1. monoclinic HfO2, fluorine–fluorine defect pair (F_i–F_O), in its lowest form at each charge: r²SCAN (remark: the supercell may bias an open shell's anisotropy; not checked against measurements) lowest principal value of the elastic dipole (positive if it expands the crystal) (charge -1, Fermi level at the valence band top) 1.2 eV, middle principal value of the elastic dipole (positive if it expands the crystal) (charge -1, Fermi level at the valence band top) 3.9 eV, highest principal value of the elastic dipole (positive if it expands the crystal) (charge -1, Fermi level at the valence band top) 7.8 eV
2. rutile GeO2 (space group P4_2/mnm), yttrium atom occupying a germanium lattice site (Y_Ge), in its lowest form at each charge: HSEsol (remark: not checked against measurements) lowest principal value of the elastic dipole (positive if it expands the crystal) (charge -1, Fermi level at the valence band top) 16.4 eV, middle principal value of the elastic dipole (positive if it expands the crystal) (charge -1, Fermi level at the valence band top) 33.0 eV, highest principal value of the elastic dipole (positive if it expands the crystal) (charge -1, Fermi level at the valence band top) 34.6 eV
3. 4H-SiC, hydrogen interstitial (H_i), in the lowest form on its migration path: HSE (remark: a rival form or path lies close; not checked against measurements) lowest principal value of the elastic dipole (positive if it expands the crystal) (charge +1, Fermi level at the valence band top) -0.4 eV, middle principal value of the elastic dipole (positive if it expands the crystal) (charge +1, Fermi level at the valence band top) 1.7 eV, highest principal value of the elastic dipole (positive if it expands the crystal) (charge +1, Fermi level at the valence band top) 6.9 eV
4. fcc Ir (space group Fm-3m), S on Ir's site: RPBE (remark: the same calculation in PBEsol missed its lab check) lowest principal value of the elastic dipole (positive if it expands the crystal) 4.5 eV, middle principal value of the elastic dipole (positive if it expands the crystal) 4.5 eV, highest principal value of the elastic dipole (positive if it expands the crystal) 6.2 eV
5. hexagonal GaN, vacancy–lithium defect pair (V_N–Li_Ga), in its lowest form at each charge: DD-r2SCAN (remark: not checked against measurements) lowest principal value of the elastic dipole (positive if it expands the crystal) (charge -1, Fermi level at the valence band top) -5.1 eV, middle principal value of the elastic dipole (positive if it expands the crystal) (charge -1, Fermi level at the valence band top) -5.1 eV, highest principal value of the elastic dipole (positive if it expands the crystal) (charge -1, Fermi level at the valence band top) 1.3 eV
6. sapphire (Al2O3), molybdenum atom occupying an aluminum lattice site (Mo_Al), in its lowest form at each charge: r²SCAN (remark: the supercell may bias an open shell's anisotropy; not checked against measurements) lowest principal value of the elastic dipole (positive if it expands the crystal) (charge +1, Fermi level at the valence band top) 10.7 eV, middle principal value of the elastic dipole (positive if it expands the crystal) (charge +1, Fermi level at the valence band top) 10.7 eV, highest principal value of the elastic dipole (positive if it expands the crystal) (charge +1, Fermi level at the valence band top) 17.9 eV
7. monoclinic ZrO2, lead atom occupying a zirconium lattice site (Pb_Zr), in its lowest form at each charge: r²SCAN (remark: not checked against measurements) lowest principal value of the elastic dipole (positive if it expands the crystal) (charge -2, Fermi level at the valence band top) 12.7 eV, middle principal value of the elastic dipole (positive if it expands the crystal) (charge -2, Fermi level at the valence band top) 19.9 eV, highest principal value of the elastic dipole (positive if it expands the crystal) (charge -2, Fermi level at the valence band top) 26.8 eV
8. beta-Ga2O3 (space group C2/m), F on O's site next to Li on Ga's site, in its lowest form at each charge: r²SCAN (remark: the supercell may bias an open shell's anisotropy; not checked against measurements) lowest principal value of the elastic dipole (positive if it expands the crystal) (charge +1, Fermi level at the valence band top) -2.8 eV, middle principal value of the elastic dipole (positive if it expands the crystal) (charge +1, Fermi level at the valence band top) 2.9 eV, highest principal value of the elastic dipole (positive if it expands the crystal) (charge +1, Fermi level at the valence band top) 6.0 eV